First-principles data

Zr$_3$Sc$_2$C$_4$ [C2/m, monoclinic] by GGA-PBEsol → density of states within about 0.4 eV of the Fermi level 0.396 states/eV per atom
Ta$_2$NbTi$_2$C$_5$ [R$\bar{3}$m, rhombohedral], tungsten substituting for titanium (W$_\text{Ti}$), substituted fraction x = 1/8 by r²SCAN → density of states within about 0.4 eV of the Fermi level 0.300 states/eV per atom
Au3Ag7Ga [P3], Ni substituting for Ag (next to 7 Ag, 2 Au and 2 Ga), 1 in 21 by HSE → density of states within about 0.4 eV of the Fermi level 0.243 states/eV per atom
In$_2$Pd$_7$Ba$_3$ [C2/m, monoclinic], thallium substituting for indium (Tl$_\text{In}$), substituted fraction x = 1/6 by AM05 → density of states within about 0.4 eV of the Fermi level 0.425 states/eV per atom
Sc5NO5 [C2/m], neutral O vacancy (site 3 of 3), 33-atom cell by vdW-DF → density of states within about 0.4 eV of the Fermi level 0.273 states/eV per atom
Fe$_{10}$O$_{11}$ [P$\bar{1}$, triclinic], osmium substituting for iron (Os$_\text{Fe}$) (site 3 of 5), substituted fraction x = 1/20 by HSE (remark: not the ground state) → density of states within about 0.4 eV of the Fermi level 0.038 states/eV per atom, spin polarisation near the Fermi level -100 %, net spin moment of the cell 80 μB, largest spin moment on one atom 3.979 μB
WNi7 [P-6m2], Mn substituting for Ni (site 3 of 3), 1 in 21 by GGA-PBEsol → density of states within about 0.4 eV of the Fermi level 1.268 states/eV per atom, spin polarisation near the Fermi level -7.19 %, net spin moment of the cell 2.78 μB, largest spin moment on one atom 1.753 μB
ScCu5 [P6/mmm], Pd substituting for Cu (6-fold site), 10% Pd by DFT-LDA → density of states within about 0.4 eV of the Fermi level 0.520 states/eV per atom
PtTe [R$\bar{3}$m, rhombohedral], rhenium substituting for platinum (Re$_\text{Pt}$), substituted fraction x = 1/14 by HSE → density of states within about 0.4 eV of the Fermi level 0.378 states/eV per atom
NiMn$_2$Cr [Fm$\bar{3}$m, cubic], niobium substituting for chromium (Nb$_\text{Cr}$), substituted fraction x = 1/8 by GGA-PBEsol (remark: doubtful) → density of states within about 0.4 eV of the Fermi level 1.049 states/eV per atom, spin polarisation near the Fermi level -38.24 %, net spin moment of the cell 33.74 μB, largest spin moment on one atom 2.462 μB
Ti3IrPdIn3 [P-6], Mn substituting for Ti, 1 in 9 by HSE (remark: doubtful: the cells may be in different spin or electronic states, so their differences needn't come from the stated change) → density of states within about 0.4 eV of the Fermi level 0.411 states/eV per atom, spin polarisation near the Fermi level 5.20 %, net spin moment of the cell 4.904 μB
Al$_2$Rh$_6$B [Fm$\bar{3}$m, cubic], tin substituting for aluminum (Sn$_\text{Al}$), substituted fraction x = 1/8 by r²SCAN+SOC → density of states within about 0.4 eV of the Fermi level 0.694 states/eV per atom
technetium trichloride (TcCl$_3$) [C2/m, monoclinic], neutral chlorine antisite on the technetium site (Cl$_\text{Tc}$), 32-atom host supercell by r²SCAN+SOC → density of states within about 0.4 eV of the Fermi level 0.647 states/eV per atom
Heusler AlCo$_2$Ti [Fm$\bar{3}$m, cubic], rhenium substituting for aluminum (Re$_\text{Al}$), substituted fraction x = 1/8 by r²SCAN → density of states within about 0.4 eV of the Fermi level 0.347 states/eV per atom, spin polarisation near the Fermi level 85.70 %, net spin moment of the cell 12 μB, largest spin moment on one atom 1.228 μB
Cr$_2$Ti [Fd$\bar{3}$m, cubic], silver substituting for titanium (Ag$_\text{Ti}$), 12.5% Ag-doped by SCAN → density of states within about 0.4 eV of the Fermi level 0.822 states/eV per atom
Pt4Si [P4/nmm] by GGA-PBEsol → density of states within about 0.4 eV of the Fermi level 0.642 states/eV per atom
Sc$_{10}$As$_3$Se$_3$ [P31m, trigonal], neutral scandium-site vacancy (V$_\text{Sc}$) (15-fold site), 48-atom host supercell by HSE03 → density of states within about 0.4 eV of the Fermi level 0.600 states/eV per atom
L12 Rh$_3$V, tin substituting for rhodium (Sn$_\text{Rh}$), substituted fraction x = 1/24 by r²SCAN+rVV10 (remark: doubtful: the average over energy may be far from the value at the Fermi level itself, and can even change the other way) → density of states within about 0.4 eV of the Fermi level 0.705 states/eV per atom
ZnAuMg$_6$ [C2/m, monoclinic], platinum substituting for gold (Pt$_\text{Au}$), substituted fraction x = 1/4 by r²SCAN → density of states within about 0.4 eV of the Fermi level 0.303 states/eV per atom
A15 PdV$_3$ [Pm$\bar{3}$n, cubic], calcium substituting for vanadium (Ca$_\text{V}$), 16.7% Ca-doped by DFT-LDA → density of states within about 0.4 eV of the Fermi level 1.275 states/eV per atom, spin polarisation near the Fermi level 2.63 %, net spin moment of the cell 0.823 μB, largest spin moment on one atom 0.816 μB
SnPd$_4$Ca$_2$Ge$_3$ [P$\bar{4}$m2, tetragonal], silicon substituting for germanium (Si$_\text{Ge}$) (4-fold site), substituted fraction x = 1/12 by MS1 → density of states within about 0.4 eV of the Fermi level 0.468 states/eV per atom
MoNb$_2$Se$_6$ [P$\bar{1}$, triclinic], neutral niobium self-interstitial (Nb$_\text{i}$), 36-atom host supercell by r²SCAN+D3(BJ) → density of states within about 0.4 eV of the Fermi level 0.333 states/eV per atom
Pt$_3$FeY$_2$Ge$_4$ [P$\bar{4}$m2, tetragonal], iridium substituting for platinum (Ir$_\text{Pt}$) (4-fold site), substituted fraction x = 1/12 by r²SCAN-L → density of states within about 0.4 eV of the Fermi level 0.489 states/eV per atom
LaAgZn2 [Fm-3m], Al substituting for Zn, 1 in 16 by HSE → density of states within about 0.4 eV of the Fermi level 0.374 states/eV per atom